Calculated properties

HfZr2N3 in Immm, (001) surface, 14.4 Å film
functional: PBEsol
work function: 2.91 eV

hexagonal-diamond germanium (112̄0) in P6₃/mmc, H-terminated 6.0 Å slab
functional: PBEsol
electron affinity: 3.06 eV

Lu₂InSbO₆ in R3
functional: PBE
volume: 14.3 Å³/atom

ordered LiTa₀.₅Nb₀.₅O₃ in C2
functional: LAK
remark: doubtful: it includes the strain energy of another functional's geometry
energy of mixing from LiNbO3 and LiTaO3 in the C2/m structure: 0.545 meV/atom

ordered Cd₀.₅Zn₀.₅O (112̄0) in P3m1, slab thickness = 8.4 Å
functional: PBEsol
mean distance to the nearest neighbour: 1.980 Å
distance between the film's outermost nuclei: 7.155 Å
shortest distance between two atoms: 1.863 Å

WMo in Cmme, (110) surface, 5.1 Å film
functional: PBE+rVV10L
density of states within about 0.2 eV of the Fermi level: 1.030 states/eV per atom

ordered In₁.₅Ga₀.₅O₃ in R3, neutral antisite Ga on the In sublattice (site 1 of 3), relative to the pure elements, supercell of 40 atoms
functional: PBEsol
defect formation energy: -0.34 eV

MgAgAs-type TiPtGe (110), slab thickness = 10.4 Å
functional: PBE
remark: doubtful: it includes the strain energy of another functional's geometry
surface energy: 1.98 J/m2

IrNi₂Cu₂Al₅ in Cm
functional: PBE
density of states within about 0.4 eV of the Fermi level: 0.369 states/eV per atom

ordered ZnSe₀.₅Te₀.₅ in P2, substitutional I impurity at the Te site (site 1 of 2), substituted fraction x = 1/6
functional: PBEsol
substitution energy: 0.41 eV

Ga₄Al₃Sb₇ in Cm, substitutional Si impurity at the Ga site (site 3 of 4), substituted fraction x = 1/12
functional: r²SCAN
lattice constant a: 7.555 Å
lattice constant b: 4.373 Å
lattice constant c: 24.90 Å
mean distance from the doped site to its 4 nearest neighbours: 2.650 Å
change in volume per atom: 0.471 %

ordered PbS₀.₅Se₀.₅ in R3̄m
functional: PBE
energy of formation: -0.55 eV/atom

ordered In₀.₃₇₅Ga₀.₃₇₅Al₀.₂₅N in Cm
functional: PET-MAD-S 1.6 (machine-learned potential)
energy of formation: -0.63 eV/atom

silver(I) nitrite (AgNO₂) in Imm2, isolated sheet, 3-layer
functional: PBE+D3(BJ)
electron affinity: 5.69 eV

ordered Sn₀.₅Ge₀.₅O₂ (010) in P2₁/c, slab thickness = 7.4 Å
functional: HSE06@PBE
electron affinity: 6.20 eV

TiCrC₂ in R3̄m, neutral antisite Ti on the Cr sublattice, relative to the pure elements, supercell of 28 atoms
functional: PET-OMat-S (machine-learned potential)
defect formation energy: -1.89 eV